Task: estimate the HSE06-D3(BJ)//r²SCAN+rVV10 result for tricarbonyl(trimethylenemethane)ruthenium adsorbed on a full inhibitor layer of butyl(dimethylamino)dimethylsilane (bound by SiMe2(nBu)(NMe2) + H* → SiC6H15* + C2H7N; 2.1 per nm²), less one molecule per cell, on amorphous SiO2 with 4.1 OH per 100 Å² of surface (1.45 nm² supercell) (remark: not checked against measurements; one patch of a glass that a learned potential made; the slab has a lower form).
Answer: energy change on adsorption of the intact molecule (negative if bound) -0.73 eV

Task: estimate the optB88-vdW//r²SCAN+rVV10 result for benzoic acid adsorbed on bare W(110) slab (1.13 nm² supercell) (remark: not checked against measurements).
Answer: energy change on adsorption of the intact molecule (negative if bound) -3.42 eV

Task: estimate the optB88-vdW//r²SCAN+rVV10 result for (1-ethyl-1,4-cyclohexadiene)(ethylbenzene)ruthenium adsorbed on a full inhibitor layer of bis(dimethylamino)dimethylsilane (bound by SiMe2(NMe2)2 → SiC6H17N2* + ½ H2; 1.9 per nm²), less one molecule per cell, on bare Ru(0001) (1.57 nm² cell) (remark: not checked against measurements).
Answer: energy change on adsorption of the intact molecule (negative if bound) -1.29 eV